{"compound": "Bi4In4Sn", "space_group": "No. 87", "method": "r²SCAN+rVV10", "Ep,mid/Ep,max of the three principal plasma energies": 0.95, "solar absorptance of a flat surface [%]": 19, "T_vis (daylight, 200 nm thick film) [%]": 0.00, "−ε1/ε2 at 555 nm": 1.33, "reflectivity R(λ = 555 nm) [%]": 80, "reflectance difference between polarizations at 555 nm [points]": 7}
{"compound": "FeSi-type SbZr", "system": "(210) face", "method": "r2SCAN", "electron work function [eV]": 4.3}
{"compound": "As3Ba4", "space_group": "No. 220", "method": "r²SCAN+rVV10", "formation energy from the elements [eV per atom]": -1.3}
{"compound": "MgGeAs2 (magnesium germanium arsenide)", "space_group": "No. 122", "system": "temperature: 100", "method": "Boltzmann equation in the hybrid HSE06", "direction-averaged lattice thermal conductivity κ_lat at 100 K from the HSE06 phonon BTE [W m-1 K-1]": 63.83, "lowest directional lattice thermal conductivity at 100 K from the Boltzmann transport equation with HSE06 [W m-1 K-1]": 60.98, "ratio of maximum to minimum directional lattice thermal conductivity at 100 K from the Boltzmann transport equation with HSE06": 1.14, "average phonon broadening relative to mode frequency at 100 K from the BTE with the HSE06 hybrid functional [%]": 0.14}